DFT results

* Co1 Ru1 Sc1 Zr1 (space group F-43m), (110) facet, 6.7 Å film: GGA-PBEsol (remark: doubtful) near-Fermi-level density of states (DOS, window half-width ≈ 0.2 eV) 0.989 states/eV per atom